According to r2SCAN, orthorhombic Zn6Rh5Mn(112) (Immm) has a work function of 4.3 eV.
At the r2SCAN level, hexagonal RhFe3 (P6_3/mmc) shows a largest atomic moment of 3.08 μB, a magnetisation of 2.18 T, a size of the spin polarisation at Fermi level of 57 % and a lead of parallel spins over the best other order of 81 meV per magnetic atom. Experiment gives Fe0.75Rh0.25 (alloy) a saturation moment per atom of 2.39 μB (0 K).